Simulation summary

Task: estimate the DFT (r2SCAN) result for MgTiMoO6 (P42nm) (remark: has imaginary modes; without LO-TO splitting).
Answer: highest-frequency Γ mode without LO–TO splitting 865 cm⁻¹

Q: What does r2SCAN with spin–orbit coupling give for p-type transport in PrBi2O4I (P4/mmm)?
A: The Seebeck coefficient S at T = 600 K and doping concentration 1e+18 cm⁻³ is 691 μV/K, the Seebeck coefficient S at T = 600 K and doping concentration 1e+19 cm⁻³ is 493 μV/K, the Seebeck coefficient S at T = 600 K and doping concentration 1e+20 cm⁻³ is 296 μV/K and the Seebeck coefficient S at T = 600 K and doping concentration 1e+21 cm⁻³ is 115 μV/K.

Q: What does r2SCAN with spin–orbit coupling give for electrons in the conduction band of NaMgAs (P4/nmm)?
A: The maximum PF/τ at room temperature with a Seebeck coefficient of at least 100 μV/K in magnitude is 1.7 ×10¹⁰ W/(m K² s) and the maximum PF/τ at 600 K with a Seebeck coefficient of at least 100 μV/K in magnitude is 5.3 ×10¹⁰ W/(m K² s).

Task: estimate the r2SCAN with spin–orbit coupling result for Sn3O4 (Pbam) (remark: The undoped crystal's own electrons and holes change the coefficient by 10 μV/K or more up to 10¹⁸ per cm³ at 900 K, and the second set's often at heavier doping and lower temperature too. Those values hang on the gap, and on giving electrons and holes the same relaxation time. r2SCAN usually makes a gap too narrow. HSE06 gives these bands a gap of 1.77 eV).
Answer: intrinsic carrier concentration at 600 K 4e+14 per cm³ and intrinsic carrier concentration at 900 K 6.1e+16 per cm³

Task: estimate the HSE06 with spin–orbit coupling result for Ba2Ca2P2Se (I4/mmm).
Answer: undoped Seebeck coefficient at 600 K -228 μV/K and undoped Seebeck coefficient at 900 K -196 μV/K

Task: estimate the r2SCAN+rVV10 result for CsVS2 (C2/c) (at 300 K).
Answer: ω at 50% κ_ph accumulation 87 cm⁻¹ and ω at 90% κ_ph accumulation 313 cm⁻¹

Task: estimate the DFT (r2SCAN) result for Y3AuO6 (P-1).
Answer: energy above hull (E_hull) 0.0 meV per atom, E_coh 6.29 eV/atom, density 6.86 g/cm³ and formation energy per atom including spin-orbit coupling -3.013 eV/atom

Q: What does PBEsol with spin–orbit coupling give for La3As2Te (P-3m1)?
A: The phonon cutoff energy is 22 meV.

Task: estimate the r2SCAN with spin–orbit coupling result for p-type transport in K5AuAs2 (P63/mmc) (remark: The undoped crystal's own electrons and holes change the coefficient by 10 μV/K or more up to 10¹⁸ per cm³ at 600 K and up to 10¹⁹ at 900 K, and the second set's often at heavier doping and lower temperature too. Those values, of which some even have their sign reversed, hang on the gap, and on giving electrons and holes the same relaxation time. r2SCAN usually makes a gap too narrow. HSE06 gives these bands a gap of 1.00 eV).
Answer: Seebeck coefficient S at room temperature and doping concentration 1e+18 cm⁻³ 741 μV/K, Seebeck coefficient S at room temperature and doping concentration 1e+19 cm⁻³ 543 μV/K, Seebeck coefficient S at room temperature and doping concentration 1e+20 cm⁻³ 346 μV/K and Seebeck coefficient S at room temperature and doping concentration 1e+21 cm⁻³ 154 μV/K

Q: What does HSE06 with spin–orbit coupling give for p-type transport in Zn3BeSe4 (I-42m)?
A: The Seebeck coefficient S at T = 600 K and doping concentration 1e+18 cm⁻³ is 600 μV/K, the Seebeck coefficient S at T = 600 K and doping concentration 1e+19 cm⁻³ is 403 μV/K, the Seebeck coefficient S at T = 600 K and doping concentration 1e+20 cm⁻³ is 217 μV/K and the Seebeck coefficient S at T = 600 K and doping concentration 1e+21 cm⁻³ is 86 μV/K.

Task: estimate the r2SCAN+rVV10 and r2SCAN result for skutterudite Sn3Ir2Te3 (R-3).
Answer: mean longitudinal optical phonon energy 20 meV

Q: What does r2SCAN+rVV10 give for In4SnGeS8 (R3m) (remark: has imaginary modes)?
A: The most negative vibrational frequency of the lattice is -38 cm⁻¹ and the max. phonon frequency is 319 cm⁻¹.